Simulation summary

According to ωB97X-D3(BJ), gas-phase ligand exchange between TaH3F2 and SiH4 to form TaH4F and SiH3F has a distance between the newly bonded Ta and H atoms in the first product of 1.76 Å, a first-product Mayer bond order for the newly created Ta–H bond of 0.97, a charge on Ta in the first product from Hirshfeld population analysis of 0.68 e, a length of the newly formed Si–F bond in the second product of 1.61 Å, a Si-F Mayer BO (bond formed, product 2) of 1.06 and a net charge on Si in the second product from Hirshfeld population analysis of 0.43 e.